DFT results

Within r2SCAN+rVV10, ZrSc3O (space group P4/mmm) is found to have an incompressibility of 86 GPa.

InCe2O2 (space group I4/mmm) was studied in r2SCAN, where its mass density equals 6.47 g/cc, its E_hull (compound itself excluded from the hull) equals 14 meV/atom, its cohesion energy equals 5.82 eV atom⁻¹ and its DOS at E_F equals 0.88 per eV per atom.

Within r2SCAN, Fe3Co3Si2 (space group R3m) is found to have a modulus of rigidity (G) of 126 GPa and a Young's modulus of 321 GPa.

The (111) surface plane of mullite-type PbAlO4B was studied in r2SCAN (remark: perhaps lowered by a distortion), where its surface energy σ equals 1.02 J m⁻².

Within r2SCAN+rVV10, In2AsP (space group P-4m2) is found to have a V/N of 26.8 Å^3/atom.

Within r2SCAN, the (100) surface plane of Cd9Pd4Y11 (space group Cmmm) is found to have a work function Φ of 3.09 eV.

The (001) surface of alpha'-Sr2SiO4 (space group Pnma) was studied in r2SCAN+rVV10, where its ionization energy equals 4.49 eV.

tetragonal perovskite lead titanium oxide was studied in r2SCAN+rVV10, where its theoretical E_g equals 2.04 eV.

Within HSE06, a neutral Te monovacancy (V_Te) in GaInCu2Te4 (space group I-4) (at the Te-rich extreme) is found to have an E_form of 2.42 eV.

Within the study of a defect (r2SCAN, against HSE06's band edges), a Ti substitutional on Pd (Ti_Pd) in vysotskite (palladium(II) sulfide) is found to have a defect formation energy E_f (E_F at midgap, most favorable chemical potentials) of -0.49 eV.

Within r2SCAN+rVV10, LiNbO3-type ReLiO3 is found to have a maximum magnetic moment on an individual atom of 0.58 μ_B, a saturation magnetic polarisation J_s of 0.00 T, a magnitude of the spin polarisation of the Fermi-level density of states of 0.00 % and an energy advantage of parallel spin alignment over the best alternative arrangement of -39 meV per magnetic atom.

Ba2OBr2 (space group Ibam) was studied in HSE06, where its net magnetic moment μ equals 0.00 μB per atom.

InZr2N MAX phase was studied in r2SCAN, where its average energy of a set of vacancies equals 2.02 eV.

The (131) surface of LaAgSi2 (space group Cmcm) was studied in r2SCAN, where its work function Φ equals 4.02 eV.

Be2GeSiP4 (space group I-4) was studied in r2SCAN+rVV10, where its modulus of rigidity (G) equals 74 GPa and its Young's modulus equals 176 GPa.

Within r2SCAN, the (100) surface of AgBiS (space group Pnma) is found to have a surface energy σ of 0.30 J m⁻².

Within r2SCAN, a neutral O vacancy in Ba6Al2O8(O2) (space group I4/m) is found to have a change in net spin moment caused by a single vacancy of 0.00 μ_B.

The (20-25) surface plane of Al7Hf6 (space group R-3m) was studied in r2SCAN, where its work function Φ equals 3.83 eV.

Within r2SCAN, the (112) surface plane of TiZrSb (space group I4/mmm) is found to have a surface energy σ of 1.24 J m⁻².

KLiSe (space group P4/nmm) was studied in DD-r2SCANH with spin-orbit coupling, where its excess of the smallest direct bandgap over the fundamental bandgap at the DD-r2SCANH level equals 0.02 eV.

Within a hydrogen-like model (on r2SCAN's band mass), a vanadium substitutional on Sn in orthorhombic zinc tin nitride (space group Pna21) (remark: a hydrogen-like estimate) is found to have a donor ionisation energy (E_C − E_D) of 0.01 eV and a distance of the deepest charge transition level from the closer band edge of 0.01 eV.

The (001) surface plane of CuTaTi (space group P4/nmm) was studied in the study of adsorption in HSE06 (starting from r2SCAN's structures), where its energy of adsorption of CO from the Heyd–Scuseria–Ernzerhof (HSE06) functional equals -1.261 eV.

Within r2SCAN, CoScGe (space group Pnma) is found to have a transport spin polarization (negative if minority spins dominate) of 0.00 %, a minimum plasma energy ħω_p over all directions of 1.39 eV, a maximum plasma frequency over all directions of 1.55 eV, a ρ_0λ of 52.6 10⁻¹⁶ Ω m², a minimum ρλ over the transport axes of 46.4 10⁻¹⁶ Ω m² and a ρλ along the worst axis of 60.3 10⁻¹⁶ Ω m².

Within r2SCAN, NbZr3C2N2 (space group R-3m) is found to have a V/N of 12.1 Å^3/atom.